{"compound": "TaCl5 on unpassivated, bare Mo(110)", "system": "molecularly adsorbed at 0.89 per nm²", "method": "vdW-DF2", "remark": "at best metastable, as a reacted form is lower in r2SCAN+rVV10", "shortest bond length between an Ta atom of the adsorbate and an Mo atom of the surface [Å]": 2.79}